DFT results

HSE06 gives Y$_2$VIr$_2$Rh [C2/m] a calculated electronic band gap of 0.00 eV.